DFT results

cyclo-C(CHCH3)CHCH(O)CHCHCH adsorption structure on Mo(111) by rev-vdW-DF2 -> shortest C–Mo bond length between adsorbate and surface 2.30 Å, shortest O–Mo bond length between adsorbate and surface 2.12 Å, longest C–C bond in the adsorbed species 1.52 Å, r(C–O) within the adsorbate 1.47 Å
CH2CCH adsorbed on Mo/N-terminated β-Mo2N(001) by rev-vdW-DF2 -> shortest C–Mo bond length between adsorbate and surface 2.10 Å, max. C-H bond length (adsorbate) 1.11 Å, C–C bond length in the adsorbate 1.43 Å